a-InGaZnO4 obtained at a quenching rate of 3 K ps⁻¹, Zn atom (bonded to 4 O; to 5 O without the defect; 2.12 Å from the defect) at an O vacancy (charge +2; the missing O was bonded to 2 In, 1 Ga and 1 Zn; nearest metals In at 2.0 Å, Zn at 2.1 Å, Ga at 2.3 Å, In at 2.8 Å and In at 2.8 Å) | r²SCAN (remark: such values missed their lab check; a learned potential made the glass; includes a lasting rearrangement of the glass; the sign means little, as η is near 1) | C_Q (e²qQ/h) of ⁶⁷Zn: -24.6 MHz | EFG asymmetry parameter η: 0.91
amorphous In-Ga-Zn oxide (In:Ga:Zn = 1:1:2), Zn atom (bonded to 5 O; 3.60 Å from the defect) at an O vacancy (charge 0; the missing O was bonded to 2 In and 2 Zn; nearest metals Zn at 1.7 Å, In at 1.7 Å, In at 2.3 Å, Zn at 3.0 Å and Ga at 3.5 Å) | r²SCAN (remark: such values missed their lab check; a learned potential made the glass; the structure isn't a minimum in HSE06) | C_Q (e²qQ/h) of ⁶⁷Zn: 9.4 MHz | EFG asymmetry parameter η: 0.65
amorphous Ga-Zn oxide (Ga:Zn = 1:1), Zn atom (neighbours O at 1.93, 2.00 and 2.03 Å; H at 1.60 Å; nearest metal Ga at 2.90 Å; 1.6 Å from the defect) at interstitial H (charge -1; as H on metal; nearest metals Zn at 1.6 Å, Zn at 1.9 Å, Ga at 2.2 Å, Ga at 3.0 Å and Ga at 3.1 Å) | LAK on r2SCAN geometries (remark: such values missed their lab check; a learned potential made the glass; usually not the lowest form at this charge) | C_Q (e²qQ/h) of ⁶⁷Zn: -19.3 MHz | EFG asymmetry parameter η: 0.86
amorphous In-Ga-Zn oxide (In:Ga:Zn = 1:3:6), Zn atom (bonded to 4 O; 2.39 Å from the defect) at interstitial H (charge +1; as a hydroxyl; nearest metals Zn at 2.4 Å, Ga at 2.5 Å, Zn at 2.6 Å, Zn at 2.8 Å and Zn at 2.9 Å) | LAK on r2SCAN geometries (remark: such values missed their lab check; a learned potential made the glass) | C_Q (e²qQ/h) of ⁶⁷Zn: 30.5 MHz